First-principles data

Formula; Symmetry; Functional; Lowest optical phonon at the zone centre (negative if imaginary) [cm⁻¹]; Resistivity from phonons at 300 K (in the basal plane) [μΩ cm]; Resistivity from phonons at 300 K (along c) [μΩ cm]; Electron-phonon coupling constant λ; Electrons' mean free path at 300 K [nm]
zirconium niobium aluminum carbide ZrNbAlC; P63mc; PBEsol; 76.55; 19.34; 20.31; 0.205; 11.54